Computed values

ferroelectric orthorhombic HfO<sub>2</sub>, N–H complex (N<sub>O</sub>–H<sub>i</sub>), defect charge 0, O site with CN = 3, C1 point symmetry
functional: RPBE at r2SCAN's lattice
H···A distance (A = nearest acceptor faced by the defect H, here O): 2.075 Å
d(N–H) at the defect: 1.025 Å